First-principles data

Formula; Space group; Functional; Result
Au₆AlSn; C2/m, No. 12; r²SCAN; energy of formation -0.11 eV/atom
Ti₅Ru₄Rh; P4/mmm, No. 123; r²SCAN; "elastic constant (C11) 405 GPa; elastic constant (C12) 139 GPa; elastic constant (C13) 132 GPa; elastic constant (C33) 417 GPa; elastic constant (C44) 88.2 GPa; elastic constant (C66) 88.9 GPa"